First-principles data

[PET-OMat-S (machine-learned potential)] Zr2VWMn4 (R-3m): second-order elastic constant C44 = 93.98 GPa, ν (Hill average) = 0.332, longitudinal wave speed cL in a polycrystal = 5.303 km/s, vt (polycrystal) = 2.662 km/s, Debye temperature (elastic) = 366.3 K
[rev-vdW-DF2] rock-salt TiN (Fm-3m): second-order elastic constant C44 = 166.3 GPa, ν (Hill average) = 0.224, longitudinal wave speed cL in a polycrystal = 10.05 km/s, vt (polycrystal) = 5.990 km/s, Debye temperature (elastic) = 933.2 K [observed: C44 163 GPa (cubic), Poisson's ratio 0.19 (cubic), longitudinal speed of sound 9.4 km/s (Brillouin scattering), transverse speed of sound 5.72 km/s (Brillouin scattering), Debye temperature 636 K (B1, calorimetric, computed per mole of metal atoms, not per mole of all atoms, low-temperature specific heat)]
[PET-OMat-S (machine-learned potential)] Pd3Ni4Ge4Si (I4mm): second-order elastic constant C44 = 2.40 GPa, ν (Hill average) = 0.449
[PET-OMAD-S (machine-learned potential)] tungsten trisulphide (P6/mmm): second-order elastic constant C44 = 16.74 GPa, ν (Hill average) = 0.285, longitudinal wave speed cL in a polycrystal = 5.429 km/s, vt (polycrystal) = 2.977 km/s, Debye temperature (elastic) = 329.4 K
[PET-OMAD-S (machine-learned potential)] AuGaTe2 (R-3m): second-order elastic constant C44 = 45.94 GPa, ν (Hill average) = 0.333, longitudinal wave speed cL in a polycrystal = 3.525 km/s, vt (polycrystal) = 1.764 km/s, Debye temperature (elastic) = 205.4 K
[MACE-MPA-0 (machine-learned potential)] Fe5Co3Pt2 (P4/mmm): second-order elastic constant C44 = 119.7 GPa, ν (Hill average) = 0.317, longitudinal wave speed cL in a polycrystal = 5.301 km/s, vt (polycrystal) = 2.745 km/s, Debye temperature (elastic) = 392.6 K
[PET-OMat-S (machine-learned potential)] CuRhAs (P-62m): second-order elastic constant C44 = 4.70 GPa, ν (Hill average) = 0.451
[MACE-MPA-0 (machine-learned potential)] Ba2TiSnO6 (P4/mmm): second-order elastic constant C44 = 92.23 GPa
[MACE-MPA-0 (machine-learned potential)] Ba2LaCu2VO8 (P4/mmm): second-order elastic constant C44 = 42.99 GPa, ν (Hill average) = 0.273, longitudinal wave speed cL in a polycrystal = 5.284 km/s, vt (polycrystal) = 2.951 km/s, Debye temperature (elastic) = 411.3 K
[PET-OMat-S (machine-learned potential)] Fe3PtNi2 (P4/mmm): second-order elastic constant C44 = 115.8 GPa, ν (Hill average) = 0.275, longitudinal wave speed cL in a polycrystal = 5.191 km/s, vt (polycrystal) = 2.890 km/s, Debye temperature (elastic) = 416.1 K
[GGA-PBEsol] rock salt vanadium monocarbide (Fm-3m): second-order elastic constant C44 = 197.9 GPa, ν (Hill average) = 0.217, longitudinal wave speed cL in a polycrystal = 10.30 km/s, vt (polycrystal) = 6.197 km/s, Debye temperature (elastic) = 989.3 K [observed: Poisson's ratio 0.22 (298 K)]
[MACE-MPA-0+D3(BJ) (machine-learned potential)] AsSb3Se2Te4 (R3m): second-order elastic constant C44 = 27.92 GPa, ν (Hill average) = 0.296
[MACE-MPA-0 (machine-learned potential)] CdZnSn2O6 (R3), R3 atomic arrangement with 54% mixed pairs: second-order elastic constant C44 = 39.18 GPa, Γ-point frequency of the computational cell's topmost phonon branch = 639.3 cm^-1, relative energy vs. the R3 ordering with 46% heteroatomic pairs = 40.96 meV/atom
[PET-OMat-S (machine-learned potential)] RbAgCl2 (P4/mmm): second-order elastic constant C44 = 6.46 GPa
[PET-OMAD-S (machine-learned potential)] SnGeSe2 (P4/mmm): second-order elastic constant C44 = 14.02 GPa, ν (Hill average) = 0.312, longitudinal wave speed cL in a polycrystal = 4.040 km/s, vt (polycrystal) = 2.110 km/s, Debye temperature (elastic) = 243.9 K
[PET-OMat-S (machine-learned potential)] HfZr4N5 (R-3m): second-order elastic constant C44 = 159.4 GPa, ν (Hill average) = 0.269, longitudinal wave speed cL in a polycrystal = 6.983 km/s, vt (polycrystal) = 3.925 km/s, Debye temperature (elastic) = 567.2 K
[MACE-MPA-0 (machine-learned potential)] Cu4GeP10 (R3m): second-order elastic constant C44 = 28.74 GPa, ν (Hill average) = 0.259, longitudinal wave speed cL in a polycrystal = 4.965 km/s, vt (polycrystal) = 2.830 km/s, Debye temperature (elastic) = 362.0 K
[MACE-MPA-0 (machine-learned potential)] Co6Al2C (P4/mmm): second-order elastic constant C44 = 107.5 GPa, ν (Hill average) = 0.309, longitudinal wave speed cL in a polycrystal = 6.647 km/s, vt (polycrystal) = 3.492 km/s, Debye temperature (elastic) = 527.0 K
[PET-MAD-S 1.6 (machine-learned potential)] TiNbB2 (P4/mmm), using the TiNbC2 cell parameters: second-order elastic constant C44 = 132.3 GPa, ν (Hill average) = 0.232, longitudinal wave speed cL in a polycrystal = 8.821 km/s, vt (polycrystal) = 5.209 km/s, Debye temperature (elastic) = 777.9 K
[SevenNet-0 (machine-learned potential)] LaScAl2O6 (P-3m1): second-order elastic constant C44 = 113.7 GPa, ν (Hill average) = 0.323, longitudinal wave speed cL in a polycrystal = 7.266 km/s, vt (polycrystal) = 3.716 km/s, Debye temperature (elastic) = 540.6 K
[MACE-MPA-0 (machine-learned potential)] Si5C4Ge (I-4m2): second-order elastic constant C44 = 87.70 GPa, ν (Hill average) = 0.281, Vickers hardness (empirical model) = 13.16 GPa, longitudinal wave speed cL in a polycrystal = 8.965 km/s, vt (polycrystal) = 4.945 km/s, Debye temperature (elastic) = 713.4 K
[GGA-PBEsol] Al2Co (P-3m1): second-order elastic constant C44 = 28.90 GPa
[PBE+D3(BJ)] InGaPAs (R3m), using the InGaPSb cell parameters: second-order elastic constant C44 = 28.77 GPa
[MACE-MPA-0 (machine-learned potential)] ZrVAl6 (P4/mmm): second-order elastic constant C44 = 79.38 GPa, ν (Hill average) = 0.277, longitudinal wave speed cL in a polycrystal = 6.832 km/s, vt (polycrystal) = 3.792 km/s, Debye temperature (elastic) = 500.4 K
[Tersoff (force field)] Ge5Si9 (R3m): second-order elastic constant C44 = 49.43 GPa, ν (Hill average) = 0.245, Vickers hardness (empirical model) = 8.313 GPa, longitudinal wave speed cL in a polycrystal = 6.827 km/s, vt (polycrystal) = 3.969 km/s, Debye temperature (elastic) = 475.9 K
[GGA-PBE] tricopper germanide (Pm-3m): second-order elastic constant C44 = 48.95 GPa, ν (Hill average) = 0.351, longitudinal wave speed cL in a polycrystal = 4.603 km/s, vt (polycrystal) = 2.203 km/s, Debye temperature (elastic) = 314.2 K
[MACE-MPA-0 (machine-learned potential)] Hf2Zr2C3N (R3m): second-order elastic constant C44 = 190.9 GPa
[PET-OMat-S (machine-learned potential)] HfCrTaN3 (P3m1): second-order elastic constant C44 = 159.9 GPa, ν (Hill average) = 0.301, longitudinal wave speed cL in a polycrystal = 5.905 km/s, vt (polycrystal) = 3.148 km/s, Debye temperature (elastic) = 481.0 K
[PET-OMat-S (machine-learned potential)] Ni2HgSn (P-6m2): second-order elastic constant C44 = 47.69 GPa
[PET-OMAD-S (machine-learned potential)] In4AlSb2As3 (R3m): second-order elastic constant C44 = 20.29 GPa, ν (Hill average) = 0.297, Vickers hardness (empirical model) = 3.512 GPa, longitudinal wave speed cL in a polycrystal = 3.880 km/s, vt (polycrystal) = 2.084 km/s, Debye temperature (elastic) = 224.0 K
[GGA-PBE] NaSnSb (P4/nmm): second-order elastic constant C44 = 1.42 GPa, ν (Hill average) = 0.448
[SevenNet-0+D3(BJ) (machine-learned potential)] MgCdZn2O4 (P3m1): second-order elastic constant C44 = 22.63 GPa